Simulation summary

| compound | space group | method | remark | result |
|---|---|---|---|---|
| TiNi3Si2 | P6/mmm | r2SCAN meta-GGA | - | maximum local magnetic moment 0.78 μ_B; μ<sub>0M</sub> 0.29 T; absolute spin polarisation at the Fermi level 35 %; energy advantage of parallel spin alignment over the best alternative arrangement 168.8 meV per magnetic atom |
| Eu2Pt2O7 | Fd-3m | r2SCAN+rVV10 | the magnetic order is undecided | maximum local magnetic moment 5.93 μ_B; μ<sub>0M</sub> 1.03 T; absolute spin polarisation at the Fermi level 92 % |
| LiCoNbVO<sub>6</sub> | P1, No. 1 | r2SCAN+U | - | maximum local magnetic moment 2.56 μ_B; μ<sub>0M</sub> 0.23 T; energy advantage of parallel spin alignment over the best alternative arrangement -8 meV per magnetic atom |
| Cr<sub>3</sub>RhN | Pm-3m, No. 221 | DFT (PBE) | - | maximum local magnetic moment 1.42 μ_B; μ<sub>0M</sub> 0.16 T; absolute spin polarisation at the Fermi level 18 %; energy advantage of parallel spin alignment over the best alternative arrangement -52 meV per magnetic atom |
| Fe<sub>5</sub>Al<sub>3</sub>O<sub>12</sub> | P1, No. 1 | r2SCAN meta-GGA | - | maximum local magnetic moment 3.83 μ_B; μ<sub>0M</sub> 0.31 T; energy advantage of parallel spin alignment over the best alternative arrangement -140 meV per magnetic atom |
| Y<sub>3</sub>Br<sub>4</sub> | P2<sub>1</sub>/m, No. 11 | r2SCAN+rVV10 | the magnetic order is undecided | maximum local magnetic moment 0.17 μ_B; μ<sub>0M</sub> 0.00 T; energy advantage of parallel spin alignment over the best alternative arrangement 0.0 meV per magnetic atom |
| marcasite LiO<sub>2</sub> | - | r2SCAN meta-GGA | - | maximum local magnetic moment 0.27 μ_B; μ<sub>0M</sub> 0.00 T; energy advantage of parallel spin alignment over the best alternative arrangement -19 meV per magnetic atom |
| EuTa2O6 | P4/mmm | r2SCAN meta-GGA | - | maximum local magnetic moment 6.66 μ_B; μ<sub>0M</sub> 0.00 T; absolute spin polarisation at the Fermi level 0.0 %; energy advantage of parallel spin alignment over the best alternative arrangement -5 meV per magnetic atom |
| CrZn | P4/mmm | DFT (PBE) | - | maximum local magnetic moment 2.85 μ_B; μ<sub>0M</sub> 0.00 T; absolute spin polarisation at the Fermi level 0.0 %; energy advantage of parallel spin alignment over the best alternative arrangement -240 meV per magnetic atom |
| PdTiTeO<sub>6</sub> | P312, No. 149 | r2SCAN meta-GGA | - | maximum local magnetic moment 1.35 μ_B; μ<sub>0M</sub> 0.00 T; energy advantage of parallel spin alignment over the best alternative arrangement -32.1 meV per magnetic atom |
| KMnO2 | Pmma | r2SCAN+U+rVV10 | - | maximum local magnetic moment 3.33 μ_B; μ<sub>0M</sub> 0.00 T; energy advantage of parallel spin alignment over the best alternative arrangement -50.1 meV per magnetic atom |
| Cs<sub>2</sub>HgFeF<sub>6</sub> | Fm-3m, No. 225 | r2SCAN+U | - | maximum local magnetic moment 4.02 μ_B; μ<sub>0M</sub> 0.25 T; energy advantage of parallel spin alignment over the best alternative arrangement 68 meV per magnetic atom |
| Mn4NCl5 | C2/m | r2SCAN+U+rVV10 | - | maximum local magnetic moment 4.12 μ_B; μ<sub>0M</sub> 0.00 T; energy advantage of parallel spin alignment over the best alternative arrangement -125.8 meV per magnetic atom |
| FeSiO3 | C2/c | r2SCAN+U | - | maximum local magnetic moment 3.51 μ_B; μ<sub>0M</sub> 0.00 T; energy advantage of parallel spin alignment over the best alternative arrangement -1 meV per magnetic atom |
| GaAl<sub>2</sub>CrO<sub>6</sub> | R3, No. 146 | r2SCAN+U | - | maximum local magnetic moment 2.42 μ_B; μ<sub>0M</sub> 0.00 T; energy advantage of parallel spin alignment over the best alternative arrangement -78 meV per magnetic atom |
| AgLaMn<sub>2</sub>O<sub>6</sub> | Imma, No. 74 | DFT (PBE) | - | maximum local magnetic moment 2.34 μ_B; μ<sub>0M</sub> 0.00 T; energy advantage of parallel spin alignment over the best alternative arrangement -16.3 meV per magnetic atom |